Computed values

Crystal  Space group  Functional  Remark  Result
PdAu₃Sb₆  P3m1  DFT (PBEsol)  -  density 9.920 g/cm³; mean distance to the nearest neighbour 2.812 Å; lattice constant a 4.574 Å; lattice constant c 13.19 Å; mean distance from the Sb site to its first shell of neighbours 3.039 Å
Ti₃CrSi₄  R3̄m  DFT (PBEsol)  -  volume 14.3 Å³/atom
Ta₂CrS₆  P3̄1m  HSE06+D3(BJ)  doubtful: it includes the strain energy of another functional's geometry  formation energy -1.14 eV/atom
EuRu₂SiP  I4mm  PET-OMat-S (machine-learned potential)  -  formation energy -0.89 eV/atom